InGaZnO4 in a low-density amorphous state at 5.24 g/cm³, O atom (bonded to 2 In and 1 Zn; 2.98 Å from the defect) at interstitial H (charge +1; as a hydroxyl; nearest metals Zn at 2.4 Å, Zn at 2.4 Å, In at 2.7 Å, In at 2.7 Å and In at 2.7 Å)
functional: r2SCAN
remark: such values missed their lab check; a learned potential made the glass
quadrupole coupling C_Q of ¹⁷O: 5.16 MHz
field-gradient asymmetry η: 0.40